Within PET-MAD-S 1.6 (machine-learned potential), the indium gallium aluminum phosphide InGa2AlP4 in Amm2 is found to have a heat of formation of -0.52 eV/atom.

Within LDA, the cobalt palladium nickel silicide CoPdNi4Si12 in Cmmm (remark: doubtful: it includes the strain energy of another functional's geometry) is found to have a heat of formation of -0.46 eV/atom.

Within PBE+D3, the gallium aluminum telluride GaAlTe2 in P3m1 is found to have a heat of formation of -0.37 eV/atom.

the gallium aluminum arsenide Ga2AlAs3 in Imm2 was studied in BLYP+D3(BJ) (remark: doubtful: it includes the strain energy of another functional's geometry), where its heat of formation equals -0.45 eV/atom.

Within PET-OMAD-S (machine-learned potential), SiGe in C2/c is found to have a heat of formation of 0.12 eV/atom.

BaHfGe2Cl in Cc was studied in PBE, where its heat of formation equals -0.84 eV/atom.

B32 NaTl was studied in PET-OMat-S (machine-learned potential), where its heat of formation equals -0.12 eV/atom. In the lab, NaTl (Fd-3m) shows a formation enthalpy of -33.08 kJ/mol (298 K).

Within PBEsol, GeHf2O6 in C222 (remark: doubtful: it includes the strain energy of another functional's geometry) is found to have a heat of formation of -2.76 eV/atom.